DFT results

Crystal	Symmetry	Functional	Bulk modulus [GPa]
Nb$_4$Ru	R-3m	DFT-r2SCAN	208